Formula; Space group; Theory; Volume per atom [A^3/atom]
K₂LiNiBr₆; R3̄m, rhombohedral; r2SCAN+U+rVV10; 27.3